Computed values

## Li2Pt3Ti in Cmmm, #65
PET-OMAD-S (machine-learned potential) results
formation energy: -0.75 eV/atom

## LiSe8 in Cm, #8
rMS-RPBEl results
remark: doubtful: it includes the strain energy of another functional's geometry
formation energy: 0.03 eV/atom

## Sn4CuAu2 in R-3m, #166
WC results
remark: doubtful: it includes the strain energy of another functional's geometry
formation energy: -0.07 eV/atom

## Pb2Hf2C in R-3m, #166
r²SCAN results
formation energy: -0.52 eV/atom

## Ni8CoFe3 in Cmmm, #65
DFT-LDA results
remark: doubtful: it includes the strain energy of another functional's geometry
formation energy: -0.05 eV/atom

## GeSe2 in P-3m1, #164
r2SCAN+rVV10 results
formation energy: -0.17 eV/atom
experiment: GeSe2 (phase not stated): formation enthalpy -90 kJ/mol, or -0.311 eV/atom (298 K)

## wurtzite InSb in P63mc, #186
GGA-PBEsol results
formation energy: -0.07 eV/atom
experiment: InSb (zincblende, F-43m): formation enthalpy -29.3 kJ/mol (298 K)

## H2TaNbO6 in R3, #146
GGA-PBEsol results
formation energy: -2.03 eV/atom